First-principles data

| Compound | Symmetry | System | Functional | Remark | ΔEf [eV] |
|---|---|---|---|---|---|
| Ga1 La1 Rh1 | No. 194 | neutral Rh-site vacancy, 24-atom host supercell, chemical potentials taken from the elemental phases | r²SCAN | - | 1.95 |
| Ag2 Al3 | No. 166 | neutral Ag-site vacancy, 35-atom cell, Al-rich growth conditions | r²SCAN | - | 0.60 |
| Fr3 Se1 Te1 | No. 174 | neutral Se-site vacancy, 30-atom host supercell, chemical potentials taken from the elemental phases | MS-PBEl | doubtful: it includes the strain energy of another functional's geometry | 0.92 |
| ordered Ga0.5Al0.5P0.875As0.125 | No. 1 | neutral H interstitial defect, 32-atom host supercell, chemical potentials taken from the elemental phases | SevenNet-0 (machine-learned potential) | - | 0.63 |